Relaxed structures from a DFT study of the gas-phase silylation W((CH3)3CN)2(N(CH3)2)2 + Si2H6 → W((CH3)3CN)2(N(CH3)2)(SiH3) + SiH3N(CH3)2

They can include metastable forms and fragments. Learned potentials proposed many of the starting structures.

A free molecule (10 C, 27 H, 3 N, 1 Si and 1 W atoms, singlet), relaxed in ωB97X-D3(BJ):
42
pbc="F F F"
W 0.055 -0.759 0.617
C -1.393 2.757 1.329
H -1.965 2.391 0.463
H -1.489 3.854 1.38
H -1.837 2.323 2.239
C 0.081 2.346 1.205
C 0.683 2.904 -0.09
H 0.674 4.006 -0.084
H 1.724 2.564 -0.207
H 0.107 2.554 -0.959
C 0.878 2.837 2.422
H 0.851 3.937 2.492
H 1.93 2.519 2.344
H 0.458 2.417 3.348
N 0.136 0.904 1.167
C 0.821 -0.092 -3.099
H 1.03 0.858 -2.584
H 1.699 -0.747 -2.985
H 0.675 0.113 -4.172
C -0.425 -0.76 -2.501
C -1.642 0.169 -2.621
H -1.874 0.38 -3.677
H -2.523 -0.295 -2.153
H -1.445 1.122 -2.106
C -0.704 -2.097 -3.202
H 0.162 -2.769 -3.104
H -0.908 -1.943 -4.274
H -1.577 -2.59 -2.748
N -0.172 -1.019 -1.103
C 1.954 -1.697 2.756
H 1.749 -2.482 3.505
H 1.607 -0.735 3.157
H 3.048 -1.643 2.607
N 1.274 -1.998 1.502
C 1.716 -3.256 0.914
H 1.19 -3.441 -0.033
H 2.803 -3.238 0.716
H 1.507 -4.097 1.599
Si -2.318 -1.245 1.362
H -2.497 -1.085 2.836
H -2.747 -2.638 1.034
H -3.295 -0.328 0.707
